Computed values

| Formula | Space group | Functional | Softest optical mode frequency at q = 0 (negative if unstable) [cm^-1] |
|---|---|---|---|
| Al2Ag2La | I4/mmm | DFT-r2SCAN | 62.61 |